Task: estimate the DFT-PBE result for orthorhombic WMo (Cmmm, no. 65) ((010) biaxial strain, ε = +1.5%).
Answer: lowest zone-center optical phonon frequency (negative if imaginary) 126.1 cm-1

Q: What does GFN1-xTB (tight binding) give for a 2D sheet of BAs (remark: without LO-TO splitting)?
A: The highest Γ-point phonon frequency is 852 cm-1.